Simulation summary

* AgCoF6 in P-1: r²SCAN (remark: without scattering by spins) lattice thermal conductivity along a at 300 K by the Boltzmann equation in r2SCAN 4.02 W/(m K), lattice thermal conductivity along b at 300 K by the Boltzmann equation in r2SCAN 2.67 W/(m K), lattice thermal conductivity along c at 300 K by the Boltzmann equation in r2SCAN 5.64 W/(m K), mean lattice thermal conductivity with one isotope of each element at 300 K by the Boltzmann equation in r2SCAN 3.73 W/(m K), lattice thermal conductivity in its best direction at 300 K by the Boltzmann equation in r2SCAN 5.68 W/(m K)
* chalcopyrite BeSiAs2: r2SCAN+rVV10 lattice thermal conductivity along a at 300 K by the Boltzmann equation in r2SCAN 126.56 W/(m K), lattice thermal conductivity along b at 300 K by the Boltzmann equation in r2SCAN 126.56 W/(m K), lattice thermal conductivity along c at 300 K by the Boltzmann equation in r2SCAN 129.57 W/(m K), free path beyond which half of the heat is carried at 300 K by the Boltzmann equation in r2SCAN 397.9 nm, mean lattice thermal conductivity with one isotope of each element at 300 K by the Boltzmann equation in r2SCAN 128.76 W/(m K), share of the heat-carrying phonons' scattering that is by four-phonon collisions at 300 K by the Boltzmann equation in r2SCAN 14.0 %
* ilmenite nickel titanate: r²SCAN (remark: without scattering by spins) lattice thermal conductivity along a at 300 K by the Boltzmann equation in r2SCAN 11.08 W/(m K), lattice thermal conductivity along b at 300 K by the Boltzmann equation in r2SCAN 11.08 W/(m K), lattice thermal conductivity along c at 300 K by the Boltzmann equation in r2SCAN 11.77 W/(m K), mean lattice thermal conductivity with one isotope of each element at 300 K by the Boltzmann equation in r2SCAN 11.42 W/(m K), lattice thermal conductivity in its best direction at 300 K by the Boltzmann equation in r2SCAN 11.77 W/(m K)
* Y6TeO12 in R-3: r²SCAN lattice thermal conductivity along a at 300 K by the Boltzmann equation in r2SCAN 5.83 W/(m K), lattice thermal conductivity along b at 300 K by the Boltzmann equation in r2SCAN 5.83 W/(m K), lattice thermal conductivity along c at 300 K by the Boltzmann equation in r2SCAN 7.58 W/(m K), free path beyond which half of the heat is carried at 300 K by the Boltzmann equation in r2SCAN 48.7 nm, mean lattice thermal conductivity with one isotope of each element at 300 K by the Boltzmann equation in r2SCAN 6.42 W/(m K), share of the heat-carrying phonons' scattering that is by four-phonon collisions at 300 K by the Boltzmann equation in r2SCAN 6.2 %
* BaW4O12 in Im-3m: r²SCAN (remark: without scattering by electrons; metallic, and in good metals electrons carry most of the heat; the lattice part leaves out scattering by electrons, so may be too high) lattice thermal conductivity along a at 300 K by the Boltzmann equation in r2SCAN 18.34 W/(m K), lattice thermal conductivity along b at 300 K by the Boltzmann equation in r2SCAN 18.34 W/(m K), lattice thermal conductivity along c at 300 K by the Boltzmann equation in r2SCAN 18.34 W/(m K), mean lattice thermal conductivity with one isotope of each element at 300 K by the Boltzmann equation in r2SCAN 18.43 W/(m K), lattice thermal conductivity in its best direction at 300 K by the Boltzmann equation in r2SCAN 18.34 W/(m K)
* EuAl2S4 in Cccm: r²SCAN (remark: without scattering by spins) lattice thermal conductivity along a at 300 K by the Boltzmann equation in r2SCAN 7.95 W/(m K), lattice thermal conductivity along b at 300 K by the Boltzmann equation in r2SCAN 2.07 W/(m K), lattice thermal conductivity along c at 300 K by the Boltzmann equation in r2SCAN 2.13 W/(m K), mean lattice thermal conductivity with one isotope of each element at 300 K by the Boltzmann equation in r2SCAN 4.09 W/(m K), lattice thermal conductivity in its best direction at 300 K by the Boltzmann equation in r2SCAN 7.95 W/(m K)
* Ba3AsP2 in P-62m: r2SCAN+rVV10 lattice thermal conductivity along a at 300 K by the Boltzmann equation in r2SCAN 1.91 W/(m K), lattice thermal conductivity along b at 300 K by the Boltzmann equation in r2SCAN 1.91 W/(m K), lattice thermal conductivity along c at 300 K by the Boltzmann equation in r2SCAN 1.82 W/(m K), free path beyond which half of the heat is carried at 300 K by the Boltzmann equation in r2SCAN 28.4 nm, mean lattice thermal conductivity with one isotope of each element at 300 K by the Boltzmann equation in r2SCAN 1.88 W/(m K), share of the heat-carrying phonons' scattering that is by four-phonon collisions at 300 K by the Boltzmann equation in r2SCAN 7.9 %
* CuPtSbS3 in P2_12_12_1: r²SCAN lattice thermal conductivity along a at 300 K by the Boltzmann equation in r2SCAN 2.03 W/(m K), lattice thermal conductivity along b at 300 K by the Boltzmann equation in r2SCAN 3.93 W/(m K), lattice thermal conductivity along c at 300 K by the Boltzmann equation in r2SCAN 2.25 W/(m K), free path beyond which half of the heat is carried at 300 K by the Boltzmann equation in r2SCAN 57.5 nm, mean lattice thermal conductivity with one isotope of each element at 300 K by the Boltzmann equation in r2SCAN 2.76 W/(m K), share of the heat-carrying phonons' scattering that is by four-phonon collisions at 300 K by the Boltzmann equation in r2SCAN 15.1 %